First-principles data

According to r2SCAN (VASP, on a learned potential's structure, coarse mesh), a (10-11) grain boundary in ruthenium doped substitutionally with sulfur at the site of small local atomic volume has a segregation energy normalised per defect of -1.19 eV.
At the PET-MAD (a learned potential) level, a Σ3(111) grain boundary in Cu with its roomy atom taken out and S for its tight atom, in a 4-fold cell shows a segregation energy normalised per defect of -0.0975 eV, a grain-boundary energy γ_GB of 0.744 J m⁻² and an excess volume per unit area of 1.02 Å.
At the PET-MAD (a learned potential) level, a Σ3(112) grain boundary in Cu with C in hole 1 shows a segregation energy normalised per defect of -0.206 eV, a grain-boundary energy γ_GB of 0.445 J m⁻² and an excess volume per unit area of 0.411 Å.